According to rev-vdW-DF2, Ta(NH2)Cl2_ad on N-term. ε-TaN(10-11) has a longest N-H bond length in the adsorbate of 1.03 angstrom.